* RuY3Ba (No. 51): BEEF-vdW density of electronic states g(E) within roughly 0.2 eV on either side of the Fermi level 0.936 states/eV per atom
* SnRuSe, slab cut parallel to the (010) plane, ≈9-Å-thick layer with the outermost Se substituted by Te, indices in the ordered crystal's lattice basis: GGA-PBEsol density of electronic states g(E) within roughly 0.2 eV on either side of the Fermi level 0.660 states/eV per atom
* MAX-phase AlHf2C, (11-20) surface, t_film = 8.1 Å: DFT-LDA density of electronic states g(E) within roughly 0.2 eV on either side of the Fermi level 0.692 states/eV per atom
* AuBi (Fm-3m), (110) surface, 10.3 Å film: v2-sregTM density of electronic states g(E) within roughly 0.2 eV on either side of the Fermi level 0.613 states/eV per atom